Computed values

Calculations on hexagonal Ru3Co3Al2 (P-6m2) with SevenNet-l3i5 (machine-learned potential) yield an energy of formation of -0.14 eV/atom.